Simulation summary

Calculations on LiH (lithium hydride) (space group I$\bar{4}$3d) with PBE yield a magnetic moment of 0.00 μB per atom.